EAM (force field) gives Cu3CoTi4 (I4mm) a C44 of 75.94 GPa, a Poisson's ratio from the Hill-averaged bulk and shear moduli of 0.371, an isotropic aggregate VP of 4.978 km s⁻¹, a transverse elastic wave velocity in the polycrystal of 2.254 km s⁻¹ and a θD^el of 309.1 K.